Calculated properties

| Formula | System | Method | Remark | Result |
|---|---|---|---|---|
| Si vacancy near the interface of pseudomorphic Si on Si<sub>0.75</sub>Ge<sub>0.25</sub>(001) | 2.0 Å into the Si from interface 1, at a site bonded to 4 Si | DFT (r2SCAN) | one site in one model; a nearby site is lower; a lower state of another sort isn't counted; the same calculation in HSE06 missed its lab check | ε(0/-1) − E<sub>VBM</sub>, Si<sub>0.75</sub>Ge<sub>0.25</sub> 0.32 eV |
| near-interface Ge vacancy, HfO<sub>2</sub>/SiO<sub>2</sub> on (001) Si<sub>0.75</sub>Ge<sub>0.25</sub> strained to the Si lattice | 3.1 Å into the Si0.75Ge0.25 from interface 4, the lower (001) face of Si0.75Ge0.25 against SiO2, at a site bonded to 2 Ge + 2 Si | HISS | one site in one model; one charge is only metastable; not converged with the cell's size; the same calculation in HSE06 missed its lab check | ε(+2/+1) − E<sub>VBM</sub>, Si<sub>0.75</sub>Ge<sub>0.25</sub> -0.22 eV |
| In on Si's site near the interface of SiO2 on Si0.75Ge0.25(001) strained to Si | 3.5 Å into the Si0.75Ge0.25 from interface 1 | HISS | one site in one model; the same calculation in HSE06 missed its lab check | ε(0/-1) − E<sub>VBM</sub>, Si<sub>0.75</sub>Ge<sub>0.25</sub> 0.01 eV |